Calculated properties

At the r²SCAN level, Ni₂AgZn₉ (P4/mmm) shows a plasma frequency ω_p of 7.55 eV, a root mean square (RMS) electron velocity on the Fermi surface of 10.1 ×10⁵ m/s, a λ × ρ_0 of 9.02 ×10⁻¹⁶ Ω m², a lowest free-carrier plasma energy of 7.19 eV, a largest principal plasma frequency of 7.72 eV and a resistivity–mean free path product along the best axis of 8.72 ×10⁻¹⁶ Ω m².
According to r²SCAN, Pd₆PtGe (Cmmm) has a plasma frequency ω_p of 3.91 eV, a root mean square (RMS) electron velocity on the Fermi surface of 3.13 ×10⁵ m/s, a λ × ρ_0 of 12.0 ×10⁻¹⁶ Ω m², a lowest free-carrier plasma energy of 3.66 eV, a largest principal plasma frequency of 4.05 eV and a resistivity–mean free path product along the best axis of 10.4 ×10⁻¹⁶ Ω m².
At the r²SCAN level, Ca₂Ni₆GeC (R3̄m) shows a plasma frequency ω_p of 2.66 eV, a root mean square (RMS) electron velocity on the Fermi surface of 3.11 ×10⁵ m/s, a λ × ρ_0 of 23.3 ×10⁻¹⁶ Ω m², a lowest free-carrier plasma energy of 2.57 eV, a largest principal plasma frequency of 2.82 eV and a resistivity–mean free path product along the best axis of 20.7 ×10⁻¹⁶ Ω m².
According to r2SCAN+rVV10, CuPtTe4 (P2/m) has a plasma frequency ω_p of 4.61 eV, a root mean square (RMS) electron velocity on the Fermi surface of 6.35 ×10⁵ m/s, a λ × ρ_0 of 15.8 ×10⁻¹⁶ Ω m², a lowest free-carrier plasma energy of 4.55 eV, a largest principal plasma frequency of 4.69 eV and a resistivity–mean free path product along the best axis of 15.2 ×10⁻¹⁶ Ω m².